Calculated properties

Q: What does r2SCAN give for an In atom (bonded to 5 O at 2.05 to 2.22 Å) in amorphous InGaZnO4 (cooled at 270 K/ps) (defect-free, quenched sample 8) (remark: such values missed their lab check, which had only other elements; a learned potential made the glass)?
A: The quadrupole coupling C_Q of ¹¹⁵In is 272 MHz and the field-gradient asymmetry η is 0.45.

Task: estimate the HSE06 on r2SCAN geometries result for an In atom (bonded to 6 O at 2.10 to 2.60 Å) in non-crystalline In–Ga–Zn oxide with [In]:[Ga]:[Zn] = 2:1:1 (quenched, defect-free, sample ID 7) (remark: such values missed their lab check, which had only other elements; a learned potential made the glass).
Answer: quadrupole coupling C_Q of ¹¹⁵In 156 MHz

Q: What does HSE06 on r2SCAN geometries give for an In atom (bonded to 5 O; 3.12 Å from the defect) at interstitial H (charge -1; as H on metal; nearest metals In at 1.8 Å, In at 2.0 Å, In at 3.1 Å, In at 3.4 Å and In at 3.4 Å) in amorphous In2O3 (remark: such values missed their lab check, which had only other elements; a learned potential made the glass; usually not the lowest form at this charge; includes a lasting rearrangement of the glass)?
A: The quadrupole coupling C_Q of ¹¹⁵In is 248 MHz.

Task: estimate the LAK on r2SCAN geometries result for an In atom (bonded to 6 O; to 5 O without the defect; 2.75 Å from the defect) at interstitial H (charge -1; as a hydroxyl; nearest metals Zn at 2.5 Å, In at 2.7 Å, In at 2.7 Å, In at 2.9 Å and Ga at 3.1 Å) in non-crystalline In–Ga–Zn oxide with [In]:[Ga]:[Zn] = 4:2:3 (remark: such values missed their lab check, which had only other elements; a learned potential made the glass; it may ionize in a larger cell; metals trap two of the electrons, and in HSE06 such forms are almost never as stable as charge +1).
Answer: quadrupole coupling C_Q of ¹¹⁵In 192 MHz